At the r2SCAN+rVV10 on rev-vdW-DF2 geometries level, an ordered monolayer of the phosphonic acid C2H7O3P (R-PO(OH)2 → RPO3H* + ½ H2, R = ethyl) on (111) face of bare silver (surface density 3.47 molecules per nm², 1 in each cell) (remark: this kind of calculation missed its lab check; such changes were mostly too negative) shows a coating-induced work function change of -0.49 eV. At the BEEF-vdW on rev-vdW-DF2 geometries level, an ordered monolayer of the phosphonic acid C12H24F3O3P (R-PO(OH)2 → RPO3H* + ½ H2, R = 12,12,12-trifluorododecyl) on (111) face of bare nickel (surface density 3.85 molecules per nm², 1 in each cell) (remark: this kind of calculation missed its lab check; such changes were mostly too negative) shows a coating-induced work function change of 0.44 eV.